When the band of the rock of CH3 bonded to Si (mixed with the antisymmetric Si-C stretch of CH3 bonded to Si; motion of the slab's own bonds; the 2nd highest in wavenumber of 3 such; 5 modes per cell) at the reacting site after the step O-H* + HfCl4 → O-HfCl3* + HCl on silylated α-cristobalite SiO2(101) (OSiMe3 coverage 2.4 nm⁻², OH coverage 2.4 nm⁻²) (1.6 nm² cell) is calculated with r²SCAN+rVV10 (remark: one of several forms of this termination; the product may have lower forms; less sure, as it couples to atoms that were held), the portion of the band attributable to the stated motion is 67 %.
When the band of the skeletal bend at CH bonded to two C and N (mixed with the rock of CH3 bonded to C; the 2nd highest in wavenumber of 3 such; one mode per cell) at the reacting site after the step SiH3(NiPr2) → SiH3* + NiPr2* on pristine Ru(0001) slab (1.0 nm² cell) is calculated with r²SCAN+rVV10 (remark: the product may have lower forms), the portion of the band attributable to the stated motion is 64 %.
When the band of the antisymmetric Hf-O stretch of O bonded to two Hf (mixed with the antisymmetric Hf-O stretch of O bonded to three Hf; one mode per cell) at the reacting site after the step O-H* + O-HfCl3* → (O)2HfCl2* + HCl (earlier: HfCl4 binds at O-H and loses Cl as HCl) on hydroxylated (-111) surface of monoclinic HfO2 with 2.3 terminal OH/nm² and 2.3 bridging OH/nm² (1.3 nm² cell) is calculated with r²SCAN+rVV10 (remark: the product may have lower forms), the portion of the band attributable to the stated motion is 68 %.
When the band of the symmetric Si-Cl stretch of Cl bonded to Si (mixed with the Si-Si stretch of SiH bonded to two Cl and Si; one mode per cell) at the reacting site after the step SiH2Cl2(g) → SiHCl2* + H* (at two bonded surface atoms (bare Si and bare Si)) on otherwise H-covered Si(110) (1.3 nm² cell) is calculated with r²SCAN+rVV10 (remark: the product may have lower forms), the portion of the band attributable to the stated motion is 74 %.
When the band of the rock of NH2 bonded to Hf (one mode per cell) at the reacting site after the step N-Hf(NH2)(NEtMe)2* + NH3 → N-Hf(NH2)2(NEtMe)* + HNEtMe (earlier: Hf(NEtMe)4 binds at N-H and loses NEtMe as HNEtMe, then NH3 replaces the grafted group's NEtMe with NH2, releasing HNEtMe) on β-Si3N4(0001) with 6.0 NH2/nm² and 6.0 NH/nm² (1.5 nm² cell) is calculated with r²SCAN+rVV10 (remark: the product may have lower forms; less sure, as it couples to atoms that were held), the portion of the band attributable to the stated motion is 54 %.